Calculated properties

With r2SCAN+rVV10, we obtain for the (0001) face of 2H-MoS<sub>2</sub> a specific surface energy of 0.19 J m-2.
With r2SCAN, we obtain for the (130) surface of MnB [Cmcm] a specific surface energy of 3.01 J m-2.
With r2SCAN, we obtain for the (110) face of cubic LaPt<sub>4</sub>Ag [F-43m] a specific surface energy of 1.55 J m-2.
Calculations on the (010) face of orthorhombic BaAl<sub>3</sub> [Cmcm] with r2SCAN yield a specific surface energy of 0.84 J m-2.